Calculated properties

When Au4Ag2LiCd2 (Cm) is calculated with r2SCAN+D4+SOC, the density of states N(E) averaged over approximately E_F ± 0.4 eV is 0.264 states/eV per atom. When α-ZrSi (Pnma) is calculated with PBEsol, the density of states N(E) averaged over approximately E_F ± 0.4 eV is 0.310 states/eV per atom. We ran r²SCAN on Sr2Pt4Ga3Sn (P-4m2) and found that its density of states N(E) averaged over approximately E_F ± 0.4 eV is 0.440 states/eV per atom. When ScPd5Te (P4/mmm) is calculated with optB88-vdW, the density of states N(E) averaged over approximately E_F ± 0.4 eV is 0.390 states/eV per atom. When neutral La_{Ag} (4-fold site) in La2Ag3Zn4In (P-4m2) (30-atom cell) is calculated with BEEF-vdW, the density of states N(E) averaged over approximately E_F ± 0.4 eV is 0.700 states/eV per atom. We ran PBEsol on Cr_{Mo} in gamma-molybdenum monocarbide (P-6m2) (1 in 18) and found that its density of states N(E) averaged over approximately E_F ± 0.4 eV is 0.240 states/eV per atom. We ran PBEsol on As_{Si} (site 3 of 9) in ordered Sn0.25Si0.75 (P3m1) (1 in 27) and found that its density of states N(E) averaged over approximately E_F ± 0.4 eV is 0.192 states/eV per atom. When Hf_{Ti} (site 2 of 2) in Ti2WMoC3 (P1) (1 in 8) is calculated with r²SCAN, the density of states N(E) averaged over approximately E_F ± 0.4 eV is 0.352 states/eV per atom. We ran r2SCAN+rVV10 on Au_{Ru} in Hf2MoRu (P4/mmm) (1 in 8) and found that its density of states N(E) averaged over approximately E_F ± 0.4 eV is 0.806 states/eV per atom. When Ni5Ag3 (Fmmm) is calculated with r²SCAN, the density of states N(E) averaged over approximately E_F ± 0.4 eV is 0.961 states/eV per atom, the spin polarisation in the vicinity of the Fermi level is -67.44 % and the maximum spin magnetic moment on a single atom is 0.660 μ_B. We ran WC on Si_{In} in Mg4In3 (P6_3/m) (16.7% Si) and found that its density of states N(E) averaged over approximately E_F ± 0.4 eV is 0.427 states/eV per atom. When Ag substituting for Ga in Ti2GaN (P63/mmc) (1 in 8) is calculated with HSE03, the density of states N(E) averaged over approximately E_F ± 0.4 eV is 0.355 states/eV per atom. We ran LDA on Sc2ZrZn (P4/mmm) and found that its density of states N(E) averaged over approximately E_F ± 0.4 eV is 1.083 states/eV per atom. When neutral Va_{Y} in YSc2AlC (P4/mmm) (30-atom cell) is calculated with r²SCAN, the density of states N(E) averaged over approximately E_F ± 0.4 eV is 0.499 states/eV per atom. When Pd_{Pt} (site 2 of 3) in RhPt3Zn4 (P4/mmm) (8.33% Pd) is calculated with r²SCAN, the density of states N(E) averaged over approximately E_F ± 0.4 eV is 0.240 states/eV per atom. We ran WC on Al_{Ge} (site 2 of 3) in Y2Pt3NiGe4 (C222) (1 in 12) and found that its density of states N(E) averaged over approximately E_F ± 0.4 eV is 0.539 states/eV per atom. We ran LDA on PtPd3Te8 (C2/m) and found that its density of states N(E) averaged over approximately E_F ± 0.4 eV is 0.470 states/eV per atom. When A15 Mo3Ir is calculated with r2SCAN+SOC, the density of states N(E) averaged over approximately E_F ± 0.4 eV is 1.036 states/eV per atom. When Cd_{Sn} in PdAuSn4 (P4/mmm) (25% Cd) is calculated with r2SCAN+SOC, the density of states N(E) averaged over approximately E_F ± 0.4 eV is 0.344 states/eV per atom. When Mg substituting for Co (12-fold site) in Co4N (Pm-3m) (6.25% Mg) is calculated with r²SCAN, the density of states N(E) averaged over approximately E_F ± 0.4 eV is 0.763 states/eV per atom, the spin polarisation in the vicinity of the Fermi level is -73.04 %, the total spin magnetic moment of the cell is 24.27 μ_B and the maximum spin magnetic moment on a single atom is 2.094 μ_B. When neutral Ta_{Ti} (site 2 of 2) in Ti2Nb3Ta2C7 (Cm) (42-atom cell) is calculated with HSE06, the density of states N(E) averaged over approximately E_F ± 0.4 eV is 0.270 states/eV per atom. When a neutral Ta-on-Mo antisite in TiMo2TaS8 (P-6m2) (36-atom cell) is calculated with rVV10, the density of states N(E) averaged over approximately E_F ± 0.4 eV is 0.423 states/eV per atom. We ran LAK on Sc2BiSe (R3m) and found that its density of states N(E) averaged over approximately E_F ± 0.4 eV is 0.559 states/eV per atom. When I_{Se} (next to 1 Sn and 2 V) in VSnS2Se2 (Cm) (1 in 12) is calculated with rVV10, the density of states N(E) averaged over approximately E_F ± 0.4 eV is 0.474 states/eV per atom, the spin polarisation in the vicinity of the Fermi level is 41.17 %, the total spin magnetic moment of the cell is 4.69 μ_B and the maximum spin magnetic moment on a single atom is 1.165 μ_B.